First-principles data

* Zr3TiO8 (space group Amm2), -0.5% [100] uniaxial strain: SevenNet-l3i5 (machine-learned potential) V/N 11 A^3/atom
* Ge2C (space group P3m1): MACE-MPA-0 (machine-learned potential) V/N 15 A^3/atom
* Mg2MoN2Br (space group P-6m2): PET-MAD-S 1.6 (machine-learned potential) (remark: without LO-TO splitting) ω_max(Γ) 633 cm⁻¹
* Ru2Ni (space group Fm-3m), on the lattice of Fe2Ni: PBEsol average nearest-neighbor distance ⟨dNN⟩ 2.336 angstrom, average Ru-site bond length (4 nearest neighbors) 2.336 angstrom
* SrCdS2O8 (space group Amm2): PBEsol calculated E_gap 3.0 eV
* LaScBr4Cl2 (space group Pm), -1.5% uniaxial strain along [001]: HSEsol (remark: doubtful: the cell may not be fully relaxed) calculated E_gap 3.6 eV
* MgTl2As2 (space group R-3m): PBE stiffness matrix element C33 61.10 GPa, stiffness matrix element C44 6.39 GPa
* TiVC2 (space group R-3m): PBEsol V/N 9 A^3/atom
* InGaTe2 (space group P63mc): vdW-DF-cx V/N 33 A^3/atom
* Au2ZnSnO4 (space group P-3m1): LDA mass density 9.978 g cm⁻³, a-axis length 3.155 angstrom, average Zn-site bond length (6 nearest neighbors) 2.065 angstrom
* Ag2CuIn (space group P3m1): PET-MAD-S 1.6 (machine-learned potential) formation enthalpy 0.1 eV atom⁻¹
* lead metasilicate (space group Pm-3m), biaxially strained by -1.6% in the (111) plane: PBE calculated E_gap 1.5 eV